compound, space group, theory, C_abs/V of a small sphere in water (400–700 nm) [μm²/μm³], C_abs/V of a small sphere in water (700–1350 nm) [μm²/μm³]
intermetallic Zr₃Ni₂RhGa₃, P6̄2m, r2SCAN, 10, 4.1
intermetallic Ca₃Rh₄Al₁₂, P6₃/mmc, r2SCAN, 11, 6.2
LaTiAs (lanthanum titanium arsenide), P4/nmm, r2SCAN, 18, 6.3
Pt₉Sn₂Sb (platinum tin antimonide), P4/mmm, r2SCAN, 8.6, 2.2
intermetallic NiRh₃, Pmmm, r2SCAN, 7.2, 1.6
Pd4Pt3Zn2, C2/m, r2SCAN, 16, 3.0
Y₄SnSb₂Se, P2/m, r2SCAN+rVV10, 14, 6.9
intermetallic Sr₆In₅Al, Cmmm, r2SCAN, 28, 6.9
intermetallic Ca₂MgAu₂, P4/mbm, r2SCAN, 39, 4.8
CaIr2In5, Immm, r2SCAN, 19, 5.8
intermetallic Sr₃Pt₄In₂, C2/m, r2SCAN, 25, 7.0
MgPtAs, F-43m, r2SCAN, 23, 11
Sr₂Pd₃SnGe₄ (strontium palladium tin germanide), P4̄m2, r2SCAN, 22, 6.6
La8Cu2Al, C2/m, r2SCAN, 17, 3.7
intermetallic Hf₃Pd₅, P4/mmm, r2SCAN, 13, 9.8
intermetallic Hf₂AuZn, P4/mmm, r2SCAN, 22, 6.6
LaCu9Al2, I41/amd, r2SCAN, 23, 2.8
intermetallic ZnIn₂Sn, P4/mmm, r2SCAN, 3.8, 1.2
intermetallic SrLaAuZn, F4̄3m, r2SCAN, 37, 7.4
Mg2AgAu3, C2/m, r2SCAN, 19, 2.8
intermetallic NiZn₄, I4/m, r2SCAN, 12, 4.1
intermetallic Y₆Ga₂Al, Immm, r2SCAN, 21, 5.2
CaZn9Al2, I41/amd, r2SCAN, 7.3, 2.6
FeNi₂CuN (iron nickel copper nitride), P4/mmm, r2SCAN, 19, 5.5